[AM05] B2 TaMo: enthalpy of formation = -0.19 eV per atom
[rev-vdW-DF2] trigonal AlBNAs (P3m1): enthalpy of formation = -0.34 eV per atom
[PBE] Mg3Cu2O5 (R-3m) (remark: doubtful: it includes the strain energy of another functional's geometry): enthalpy of formation = -1.66 eV per atom
[PBE+D3(BJ)] trigonal PtS2 (platinum sulfide) (P-3m1): enthalpy of formation = -0.46 eV per atom [measured: formation enthalpy = -108.8 kJ/mol]